Calculated properties

Calculations on the reaction O-H* + Ru(chd)(CO)3 → O-Ru(CO)3(chd·H)* (Ru(chd)(CO)3 = tricarbonyl(1,3-cyclohexadiene)ruthenium) at a full inhibitor layer of butylphosphonic acid (bound by BuPO3H2 + OH* → PC4H10O3* + H2O; 3.4 per nm²), less one molecule per cell, on amorphous SiO2 with 4.1 OH per nm² (1.45 nm² cell) with r²SCAN+rVV10 (remark: one patch of a glass that a learned potential made; the slab has a lower form) yield a reacting H–C bond distance at the saddle point of 1.23 angstrom, a reacting Ru–O bond distance at the saddle point of 2.80 angstrom, a reacting O–H bond distance at the saddle point of 1.46 angstrom and a reacting Ru–C bond distance at the saddle point of 2.29 angstrom.